hydroxylated monoclinic HfO₂(1̄11) surface with 2.3 terminal and 2.3 bridging OH groups per nm², MoCl5 adsorbed, supercell area of 1.31 nm² by r2SCAN+rVV10 (remark: not checked against measurements; includes a rearrangement of the surface) -> adsorption energy for molecular (undissociated) adsorption, negative if favorable -3.24 eV
clean (100)-oriented TiN surface, tricarbonyl(trimethylenemethane)ruthenium adsorbed on a full inhibitor layer of 1,3-diisopropylimidazol-2-ylidene (bound by IiPr → C9H15N2* + ½ H2; 1.7 per nm²), supercell area of 1.78 nm² by optB88-vdW//r2SCAN+rVV10 (remark: not checked against measurements; its electronic state is in doubt) -> adsorption energy for molecular (undissociated) adsorption, negative if favorable -0.97 eV